decomposition of surface-bound CH<sub>3</sub>CH(CH<sub>3</sub>)OH to surface-bound CH<sub>3</sub>CH(CH<sub>2</sub>)OH and H on Mo(110) with 5.3 coadsorbed Br atoms per nm², surface cell area 1.12 nm²
functional: optB88-vdW//rev-vdW-DF2
remark: the same calculation in rev-vdW-DF2 missed its lab check on clean surfaces' barriers; any barrier to entering the layer is left out
apparent activation barrier, referenced to the gas-phase reactant: 0.12 eV

RuF₅* dissociation to RuF₄* + F* on Zn/Ru(0001) with 15.7 Zn atoms/nm², supercell area of 1.02 nm²
functional: RPBE//rev-vdW-DF2
apparent activation barrier, referenced to the gas-phase reactant: -1.01 eV
ΔE<sub>a</sub>,app (covered − clean), with gas-phase reference states: 1.54 eV